According to r2SCAN meta-GGA, ordered IrGe<sub>0.5</sub>Si<sub>0.5</sub> (space group P2<sub>1</sub>/c, No. 14) has an Ir 5d electron count per atom (filled states) of 8.1, a mean energy of the filled iridium 5d states measured from the Fermi level of -3.19 eV, a Ge 4s electron count per atom (filled states) of 1.4, a mean energy of the filled germanium 4s states measured from the Fermi level of -9.22 eV, a Ge 4p electron count per atom (filled states) of 2.7 and a mean energy of the filled germanium 4p states measured from the Fermi level of -4.16 eV.
At the r2SCAN meta-GGA level, Ti<sub>6</sub>ZnC (space group R-3, No. 148) shows a Ti 3d electron count per atom (filled states) of 2.9, a mean energy of the filled titanium 3d states measured from the Fermi level of -1.36 eV, a Zn 3d electron count per atom (filled states) of 9.9, a mean energy of the filled zinc 3d states measured from the Fermi level of -6.88 eV, a C 2p electron count per atom (filled states) of 3.4 and a mean energy of the filled carbon 2p states measured from the Fermi level of -3.79 eV.
According to r2SCAN meta-GGA, Sc3Ni2Sn4 (space group C2/m) has a Sn 5p electron count per atom (filled states) of 3.1 and a mean energy of the filled tin 5p states measured from the Fermi level of -3.01 eV.
According to r2SCAN meta-GGA, Rb<sub>2</sub>Au<sub>2</sub>Sn (space group C2/c, No. 15) has a Rb 4p electron count per atom (filled states) of 6.0, a mean energy of the filled rubidium 4p states measured from the Fermi level of -12.53 eV, an Au 5d electron count per atom (filled states) of 9.8, a mean energy of the filled gold 5d states measured from the Fermi level of -4.28 eV, a Sn 5s electron count per atom (filled states) of 1.7 and a mean energy of the filled tin 5s states measured from the Fermi level of -7.00 eV.
According to r2SCAN meta-GGA, CaPO<sub>3</sub> (space group P2<sub>1</sub>/c, No. 14) has a P 3p electron count per atom (filled states) of 1.5, an occupied P 3p band center relative to the valence band maximum of -5.14 eV, an O 2p electron count per atom (filled states) of 5.1 and an occupied O 2p band center relative to the valence band maximum of -2.75 eV.
At the r2SCAN meta-GGA level, Li<sub>4</sub>ScF<sub>7</sub> (space group F-43m, No. 216) shows a Sc 3d electron count per atom (filled states) of 1.0, an occupied Sc 3d band center relative to the valence band maximum of -1.76 eV, a F 2p electron count per atom (filled states) of 5.7 and an occupied F 2p band center relative to the valence band maximum of -1.03 eV.
According to r2SCAN meta-GGA, LaCuIn<sub>5</sub> (space group P4/mmm, No. 123) has an In 5s electron count per atom (filled states) of 1.2, a mean energy of the filled indium 5s states measured from the Fermi level of -5.43 eV, an In 5p electron count per atom (filled states) of 1.9 and a mean energy of the filled indium 5p states measured from the Fermi level of -3.03 eV.
According to r²SCAN+U, CaLaCrWO<sub>6</sub> (space group Pc, No. 7) has a W 5d electron count per atom (filled states) of 3.6, an occupied W 5d band center relative to the valence band maximum of -4.40 eV, an O 2p electron count per atom (filled states) of 5.0 and an occupied O 2p band center relative to the valence band maximum of -4.59 eV.
At the r²SCAN+rVV10 level, AuZn₂Te₃ (space group Cc) shows a Te 5p electron count per atom (filled states) of 4.8 and a mean energy of the filled tellurium 5p states measured from the Fermi level of -2.70 eV.
At the r2SCAN meta-GGA level, BaP<sub>3</sub>NO<sub>11</sub> (space group P2<sub>1</sub>/c, No. 14) shows a Ba 5p electron count per atom (filled states) of 6.0, an occupied Ba 5p band center relative to the valence band maximum of -9.52 eV, a P 3p electron count per atom (filled states) of 1.2, an occupied P 3p band center relative to the valence band maximum of -5.36 eV, a N 2p electron count per atom (filled states) of 2.1 and an occupied N 2p band center relative to the valence band maximum of -8.84 eV.
At the r2SCAN meta-GGA level, LaCuGe (space group P6<sub>3</sub>/mmc, No. 194) shows a La 5d electron count per atom (filled states) of 2.0, a mean energy of the filled lanthanum 5d states measured from the Fermi level of -2.57 eV, a La 4f electron count per atom (filled states) of 0.2, a mean energy of the filled lanthanum 4f states measured from the Fermi level of -1.74 eV, a Cu 3d electron count per atom (filled states) of 9.7 and a mean energy of the filled copper 3d states measured from the Fermi level of -3.33 eV.
At the r2SCAN meta-GGA level, CuTi<sub>8</sub>N<sub>4</sub> (space group C2/m, No. 12) shows a Cu 3d electron count per atom (filled states) of 9.7, a mean energy of the filled copper 3d states measured from the Fermi level of -2.77 eV, a Ti 3d electron count per atom (filled states) of 2.7, a mean energy of the filled titanium 3d states measured from the Fermi level of -2.15 eV, a N 2p electron count per atom (filled states) of 4.1 and a mean energy of the filled nitrogen 2p states measured from the Fermi level of -5.44 eV.
According to r2SCAN meta-GGA, ScZrIn2 (space group P4/mmm) has a Sc 3d electron count per atom (filled states) of 1.9, a mean energy of the filled scandium 3d states measured from the Fermi level of -1.39 eV, a Zr 4d electron count per atom (filled states) of 3.1, a mean energy of the filled zirconium 4d states measured from the Fermi level of -1.56 eV, an In 5s electron count per atom (filled states) of 1.1 and a mean energy of the filled indium 5s states measured from the Fermi level of -6.03 eV.
At the r2SCAN meta-GGA level, Sc<sub>3</sub>Ru<sub>3</sub>AlGe<sub>2</sub> (space group P-62m, No. 189) shows a Ge 4s electron count per atom (filled states) of 1.4, a mean energy of the filled germanium 4s states measured from the Fermi level of -8.94 eV, a Ge 4p electron count per atom (filled states) of 3.1 and a mean energy of the filled germanium 4p states measured from the Fermi level of -2.80 eV.
According to r2SCAN meta-GGA, Ba2CaZn6 (space group P6/mmm) has a Ba 5p electron count per atom (filled states) of 6.0, a mean energy of the filled barium 5p states measured from the Fermi level of -13.76 eV, a Zn 3d electron count per atom (filled states) of 10 and a mean energy of the filled zinc 3d states measured from the Fermi level of -7.35 eV.
According to r2SCAN meta-GGA, Y<sub>3</sub>PdAg<sub>2</sub> (space group P4/mmm, No. 123) has an Y 4d electron count per atom (filled states) of 2.1, a mean energy of the filled yttrium 4d states measured from the Fermi level of -2.01 eV, a Pd 4d electron count per atom (filled states) of 9.3, a mean energy of the filled palladium 4d states measured from the Fermi level of -3.31 eV, an Ag 4d electron count per atom (filled states) of 9.7 and a mean energy of the filled silver 4d states measured from the Fermi level of -5.26 eV.
According to r²SCAN+rVV10, K<sub>2</sub>SnSeS (space group P2<sub>1</sub>/m, No. 11) has a K 3p electron count per atom (filled states) of 6.0, an occupied K 3p band center relative to the valence band maximum of -13.63 eV, a Sn 5s electron count per atom (filled states) of 1.6, an occupied Sn 5s band center relative to the valence band maximum of -5.94 eV, a Sn 5p electron count per atom (filled states) of 2.2 and a Se 4p electron count per atom (filled states) of 4.7.
At the r2SCAN meta-GGA level, Rh2AlSi (space group Cmcm) shows a Rh 4d electron count per atom (filled states) of 8.5, a mean energy of the filled rhodium 4d states measured from the Fermi level of -3.26 eV, an Al 3p electron count per atom (filled states) of 2.1, a mean energy of the filled aluminum 3p states measured from the Fermi level of -4.40 eV, a Si 3p electron count per atom (filled states) of 2.6 and a mean energy of the filled silicon 3p states measured from the Fermi level of -5.01 eV.
At the r²SCAN+U level, CuNiAlF6 (space group P-31c) shows a Cu 3d electron count per atom (filled states) of 9.9, an occupied Cu 3d band center relative to the valence band maximum of -0.34 eV, a Ni 3d electron count per atom (filled states) of 8.2, an occupied Ni 3d band center relative to the valence band maximum of -5.68 eV, an Al 3p electron count per atom (filled states) of 0.5 and an occupied Al 3p band center relative to the valence band maximum of -8.68 eV.
According to r2SCAN meta-GGA, CaNi5Al7 (space group Imm2) has a Ni 3d electron count per atom (filled states) of 8.9, a mean energy of the filled nickel 3d states measured from the Fermi level of -2.11 eV, an Al 3p electron count per atom (filled states) of 2.4 and a mean energy of the filled aluminum 3p states measured from the Fermi level of -3.74 eV.
According to r2SCAN meta-GGA, Ba3HoRu2O9 (space group P63/mmc) has an O 2p electron count per atom (filled states) of 5.0 and an occupied O 2p band center relative to the valence band maximum of -3.39 eV.
At the r2SCAN meta-GGA level, Hf4IrAs (space group P4/mcc) shows a Hf 5d electron count per atom (filled states) of 3.0, a mean energy of the filled hafnium 5d states measured from the Fermi level of -2.04 eV, an Ir 5d electron count per atom (filled states) of 7.9, a mean energy of the filled iridium 5d states measured from the Fermi level of -3.54 eV, an As 4s electron count per atom (filled states) of 1.5 and a mean energy of the filled arsenic 4s states measured from the Fermi level of -12.12 eV.
At the r2SCAN meta-GGA level, scheelite-type PbMoO<sub>4</sub> shows an O 2p electron count per atom (filled states) of 4.8 and an occupied O 2p band center relative to the valence band maximum of -2.66 eV.
According to r²SCAN+rVV10, C40H20F10O6 (space group P-1) has a F 2p electron count per atom (filled states) of 5.2 and an occupied F 2p band center relative to the valence band maximum of -6.82 eV.
According to r2SCAN meta-GGA, LaAgSn (space group Pnma) has a La 5d electron count per atom (filled states) of 2.1, a mean energy of the filled lanthanum 5d states measured from the Fermi level of -2.23 eV, a La 4f electron count per atom (filled states) of 0.2, a mean energy of the filled lanthanum 4f states measured from the Fermi level of -1.56 eV, an Ag 4d electron count per atom (filled states) of 9.7 and a mean energy of the filled silver 4d states measured from the Fermi level of -5.15 eV.
According to r2SCAN meta-GGA, SrY<sub>5</sub> (space group Cm, No. 8) has an Y 4d electron count per atom (filled states) of 2.1 and a mean energy of the filled yttrium 4d states measured from the Fermi level of -0.89 eV.
According to r2SCAN meta-GGA, YAg<sub>3</sub> (space group Pm-3n, No. 223) has an Y 4d electron count per atom (filled states) of 2.4, a mean energy of the filled yttrium 4d states measured from the Fermi level of -2.54 eV, an Ag 4d electron count per atom (filled states) of 9.8 and a mean energy of the filled silver 4d states measured from the Fermi level of -5.36 eV.
According to r²SCAN+rVV10, Tl8S3I2 (space group C2/m) has a Tl 6s electron count per atom (filled states) of 1.8, an occupied Tl 6s band center relative to the valence band maximum of -4.56 eV, a Tl 6p electron count per atom (filled states) of 1.1, a S 3p electron count per atom (filled states) of 4.6, an occupied S 3p band center relative to the valence band maximum of -1.90 eV and an I 5p electron count per atom (filled states) of 5.2.
At the r²SCAN+rVV10 level, ErPuI<sub>6</sub> (space group R-3, No. 148) shows an Er 5d electron count per atom (filled states) of 1.8, a Pu 6d electron count per atom (filled states) of 2.0, a Pu 5f electron count per atom (filled states) of 5.3, an occupied Pu 5f band center relative to the valence band maximum of -0.57 eV, an I 5p electron count per atom (filled states) of 5.2 and an occupied I 5p band center relative to the valence band maximum of -1.90 eV.
According to r²SCAN+rVV10, C18H12ClCu2N4O2 (space group Ama2) has a Cu 3d electron count per atom (filled states) of 9.5, an occupied Cu 3d band center relative to the valence band maximum of -1.63 eV, a C 2p electron count per atom (filled states) of 2.6, an occupied C 2p band center relative to the valence band maximum of -5.56 eV, an O 2p electron count per atom (filled states) of 4.7 and an occupied O 2p band center relative to the valence band maximum of -4.47 eV.
At the r2SCAN meta-GGA level, BaPdPtZn (space group R3m) shows a Zn 3d electron count per atom (filled states) of 10 and a mean energy of the filled zinc 3d states measured from the Fermi level of -7.14 eV.
At the r²SCAN+rVV10 level, C<sub>15</sub>H<sub>9</sub>ClO<sub>2</sub> (space group P-1, No. 2) shows a Cl 3p electron count per atom (filled states) of 5.1 and an occupied Cl 3p band center relative to the valence band maximum of -3.75 eV.